{"formula": "C₅H₁₂N₂O", "sg": "C2/c", "xc": "r²SCAN+rVV10", "distance to the next valence band [eV]": 0.00}
{"formula": "C₈H₇N₉O₈", "sg": "P1̄", "xc": "r²SCAN+rVV10", "distance to the next valence band [eV]": 0.00}
{"formula": "SrGeO₂S", "sg": "Cmcm", "xc": "r2SCAN", "distance to the next valence band [eV]": 0.00}
{"formula": "LiBa₂AsO", "sg": "P2₁/m", "xc": "r²SCAN+rVV10", "distance to the next valence band [eV]": 0.07}
{"formula": "K₄GeO₃(NH₂)₂", "sg": "P2₁/c", "xc": "r2SCAN", "distance to the next valence band [eV]": 0.00}
{"formula": "Li₃SmTb₂S₆", "sg": "C2/m", "xc": "r2SCAN", "distance to the next valence band [eV]": 0.10}
{"formula": "BaSn₄(PO₄)₆", "sg": "R3̄", "xc": "r2SCAN", "distance to the next valence band [eV]": 0.00}
{"formula": "K₂NiAs₂", "sg": "Cmcm", "xc": "r²SCAN+rVV10", "distance to the next valence band [eV]": 0.61}
{"formula": "Ca2ZnWN4", "sg": "Pmn21", "xc": "r2SCAN", "distance to the next valence band [eV]": 0.00}
{"formula": "BiMgTi(PO₄)₃", "sg": "R3c", "xc": "r2SCAN", "distance to the next valence band [eV]": 0.15}
{"formula": "TlMg₂In₂Cl₇", "sg": "C2/m", "xc": "r²SCAN+rVV10", "distance to the next valence band [eV]": 0.11}
{"formula": "Ga7AlO12", "sg": "P-1", "xc": "r2SCAN", "distance to the next valence band [eV]": 0.02}
{"formula": "Na₂LaTcN₄", "sg": "Pmn2₁", "xc": "r2SCAN", "distance to the next valence band [eV]": 0.00}
{"formula": "Ba₂SrCaO₄", "sg": "P2/m", "xc": "r2SCAN", "distance to the next valence band [eV]": 0.01}
{"formula": "C₁₀H₁₁CdNO₈", "sg": "P1̄", "xc": "r²SCAN+rVV10", "distance to the next valence band [eV]": 0.26}
{"formula": "RbKSb₂S₄", "sg": "C2", "xc": "r²SCAN+rVV10", "distance to the next valence band [eV]": 0.48}
{"formula": "YPS₄", "sg": "I4₁/acd", "xc": "r2SCAN", "distance to the next valence band [eV]": 0.00}
{"formula": "SrSb2Se4", "sg": "Cmcm", "xc": "r²SCAN+rVV10", "distance to the next valence band [eV]": 0.17}
{"formula": "Fr₃NaCl₄", "sg": "Amm2", "xc": "r²SCAN+rVV10", "distance to the next valence band [eV]": 0.00}
{"formula": "KHg(SCN)₃", "sg": "P2₁/m", "xc": "r2SCAN", "distance to the next valence band [eV]": 0.00}
{"formula": "SrSn₂S₃", "sg": "P2₁/c", "xc": "r²SCAN+rVV10", "distance to the next valence band [eV]": 0.24}
{"formula": "LiHP2O6", "sg": "C2/c", "xc": "r2SCAN", "distance to the next valence band [eV]": 0.00}
{"formula": "Sb₂TeI", "sg": "R3̄m", "xc": "r²SCAN+rVV10", "distance to the next valence band [eV]": 0.58}
{"formula": "C18H42B20", "sg": "P-1", "xc": "r²SCAN+rVV10", "distance to the next valence band [eV]": 0.01}